DFT results

formula & symmetry & method & elastic stiffness coefficient c$_{33}$ [GPa] & elastic stiffness coefficient c$_{44}$ [GPa] & Poisson's ratio (Voigt–Reuss–Hill average) & aggregate compressional wave velocity V$_{P}$ [km s⁻¹] & speed of sound (shear waves, polycrystal) [km s⁻¹] & θ$_{D}$^el [K] \\
\hline
rhombohedral ordered Mg$_{2}$Ge$_{0.5}$Sn$_{0.5}$ & R$\bar{3}$m & r2SCAN meta-GGA & 111.4 & 41.86 & 0.180 & 5.596 & 3.494 & 400.1 \\
rhombohedral Sc$_{2}$Co$_{3}$Ir & R$\bar{3}$m & HSE06 hybrid DFT & 298.7 & 72.03 & 0.334 & 5.586 & 2.787 & 388.6 \\
rhombohedral GeSb$_{2}$Se$_{2}$Te$_{2}$ & R$\bar{3}$m & DFT-LDA & 85.46 & 56.41 & 0.253 & 3.985 & 2.292 & 255.4 \\
SrMgCu2Hg2 & P-3m1 & HSE06 hybrid DFT & 64.59 & 15.19 & 0.326 & 3.106 & 1.579 & 187.3 \\
tetragonal PtAl$_{4}$Si & P4/mmm & HSE06 hybrid DFT & 167.3 & 84.41 & 0.276 & 6.058 & 3.371 & 431.5 \\
tetragonal SrMg$_{2}$Sn$_{2}$ & I4/mmm & r2SCAN meta-GGA & 54.60 & 3.08 & 0.427 & 3.226 & 1.149 & 126.6 \\
hexagonal Ta$_{2}$Nb$_{2}$VN$_{5}$ & P$\bar{6}$m2 & DFT (PBEsol) & 841.5 & 240.1 & 0.218 & 7.834 & 4.702 & 713.2 \\
LiPtH & P4/mmm & HSE06 hybrid DFT & 113.2 & 30.23 & 0.288 & 4.059 & 2.215 & 339.8 \\